[DFT (r2SCAN)] In3AuZr4 (P4/mmm): shear modulus = 52.8 GPa, Young's modulus = 136 GPa, Poisson ratio = 0.29, density = 8.83 g/cm³, hydrostatic bulk modulus = 108 GPa, universal anisotropy index = 0.76
[r²SCAN+rVV10] Bi2InAu2 (P63/mmc): formation energy = -0.02 eV per atom
[r²SCAN+U] Sr2VWO6 (C2/m): elastic constant (C11) = 318 GPa, elastic constant (C12) = 97.8 GPa, elastic constant (C13) = 79.5 GPa, elastic constant (C22) = 325 GPa, elastic constant (C23) = 118 GPa, elastic constant (C33) = 325 GPa
[r²SCAN+U] RhFeBa2O6 (Fm-3m): field gradient Vzz (Ba) = 0.00 ×10²¹ V/m², field gradient Vzz (Fe) = 0.00 ×10²¹ V/m², field gradient Vzz (Rh) = 0.00 ×10²¹ V/m², field gradient Vzz (O) = 10.5 ×10²¹ V/m², field gradient's asymmetry (O) = 0.00, quadrupole coupling size (O) = 6.47 MHz